First-principles data

Calculations on InGaPSb (space group P222₁, orthorhombic) with r²SCAN yield a 50th-percentile optical transition energy of 3.540 eV.
With LDA, we obtain for Mg₂ZnAs₂ (space group P3m1, trigonal) a 50th-percentile optical transition energy of 3.215 eV.
Calculations on KO (space group Cmce, orthorhombic) with mBEEF yield a 50th-percentile optical transition energy of 9.769 eV.
With HSE06, we obtain for BaZnO₂ (space group R-3m, rhombohedral) a 50th-percentile optical transition energy of 9.185 eV.
Calculations on SnGeSe₄ (space group P222₁, orthorhombic) ((2+2) SL) with DD-PBE0 yield a 50th-percentile optical transition energy of 5.455 eV.
With Hartree-Fock, we obtain for LaGaTeSe (space group Pm, monoclinic) ((2+2) SL) a 50th-percentile optical transition energy of 9.142 eV.
Calculations on KNaPo (space group P4/nmm, tetragonal) with PBEsol yield a 50th-percentile optical transition energy of 4.026 eV.
With HSE06+BSE, we obtain for CsRbC₂N₂ (space group Pm, monoclinic) ((1+1) SL) a 50th-percentile optical transition energy of 9.449 eV.
With mBJ, we obtain for chalcopyrite CuGaS₂ (space group I-42d, tetragonal) a 50th-percentile optical transition energy of 6.421 eV.
Calculations on tetragonal PbTiO₃ (space group P4mm, tetragonal) with r²SCAN (remark: doubtful: it relaxed to a cell whose proportions differ from the given one's by over 8%) yield a 50th-percentile optical transition energy of 6.490 eV.
With DSH, we obtain for delafossite CuAlO₂ (space group R-3m, rhombohedral) a 50th-percentile optical transition energy of 8.402 eV.
With PBEsol, we obtain for Ba2CPNI2 (space group Cm) a 50th-percentile optical transition energy of 5.796 eV.